Computed values

## clean W(110) surface, surface W atom (bonded to H and 10 W, and to S of the adsorbate; 0.1 Å above the adsorbate-free surface's top heavy atom) beside the adsorbed product of the step EtSH → SEt* + H* (EtSH dissociates at a bond to H), coverage 0.88 per nm²
PBEsol ΔSCF on r2SCAN+rVV10 geometries results
remark: its lab check passed, but had no case like this; the product may have lower forms
W 4f7/2 XPS peak position on a Fermi-referenced binding-energy scale calibrated with one measured line: 31.30 eV
W 4f7/2 chemical shift referenced to the substrate's own W 4f7/2 line: -0.09 eV